formula  system  functional  remark  pre-reactive complex energy relative to the separated reactants (free molecule and empty glass) [eV]
hydrogenated amorphous SiCN with 39 atomic percent hydrogen (simulated as Si$_{36}$N$_{22}$C$_{28}$H$_{54}$)  reaction Si-N + HBr → Si-Br + H-N of one molecule with one Si-N bond, one representative 1.77 Å bond, attacked Si coordinated by 3 N and 1 C, leaving N by 3 Si at 118° and 122° to that bond  PBE0-D3(BJ) on r²SCAN+rVV10 geometries  not checked against measurements; the glass is a bond-switching model; the molecule is no longer intact at the start  -0.78
organosilicate glass (SiCOH) with CH3/Si = 2/3 (Si$_{27}$C$_{18}$O$_{45}$H$_{54}$ model)  reaction Si-CH3 + H2 → Si-H + CH4 of one molecule with one Si-CH3 bond, single typical site: bond length 1.83 Å, Si under attack with 3 O and 1 C neighbors, departing C with 3 H and 1 Si neighbors and angles to the bond of 109°, 111° and 112°  PBE0-D3(BJ) on r²SCAN+rVV10 geometries  not checked against measurements; the glass is a bond-switching model  -0.07